Calculated properties

HSE06 hybrid DFT run on orthorhombic WAlO4 in Cmmm, under biaxial strain of +1.2% in the (010) plane (remark: without LO-TO splitting) finished: highest phonon wavenumber at q = 0 (without LO–TO splitting) = 877 cm-1
DFT (PBEsol) run on tetragonal CrNi in P4/mmm finished: formation energy per atom = 0.04 eV/atom
HISS run on tetragonal BaMgSi3 in I-4m2 finished: bulk elastic modulus = 53 GPa
HSE06 hybrid DFT run on monoclinic Pb5S4Se in C2/m, lattice fixed to that of Ca5S4Se finished: calculated E_gap = 0.20 eV
DFT (PBEsol) run on trigonal CsHgBiF6 in P3 finished: mean atomic volume = 15.6 Å^3/atom
HISS run on tetragonal ZrCoNiSi2 in I-4m2, [001] axis strained uniaxially by +1% finished: DOS near E_F (about ±0.2 eV) = 0.224 states/eV per atom, spin polarization ratio near the Fermi energy = 15.41 %, maximum local spin moment = 1.621 μ_B, strain energy per atom = 0.890 meV atom⁻¹, uniaxial stress σ (positive in tension) = 2.142 GPa
DFT (PBEsol) run on La2Ti2O7 in C2/m finished: static relative permittivity = 12.8 [lab value: La2Ti2O7 (P21): static permittivity 50 (ceramic)]
DFT-LDA run on B19 WIr, under biaxial strain of +1.6% in the (001) plane finished: DOS near E_F (about ±0.2 eV) = 0.600 states/eV per atom, average electron speed at the Fermi level = 5.978 10⁵ m/s, strain energy per atom = 16.83 meV atom⁻¹, average in-plane stress (tensile positive) = 11.62 GPa
DFT (PBEsol) run on Ti6MoAlC4 in P-6m2 finished: formation energy per atom = -0.71 eV/atom
HSE06 hybrid DFT run on rhombohedral LaInTe2 in R3m finished: calculated E_gap = 0.58 eV
rev-vdW-DF2 run on trigonal TiTaCSe2 in P3m1 finished: DOS near E_F (about ±0.2 eV) = 0.417 states/eV per atom
WC run on cubic SrCu4In in F-43m finished: mean atomic volume = 16.1 Å^3/atom